An O atom (bonded to 2 In and 1 Ga at 1.85 to 2.20 Å) in amorphous InGaZnO4 with a low mass density of 5.24 g cm⁻³ (non-defective cell, melt-quench realization 2) was studied in r²SCAN with semicore states (remark: such values missed their lab check; a learned potential made the glass), where its quadrupole coupling C_Q of ¹⁷O equals 5.01 MHz.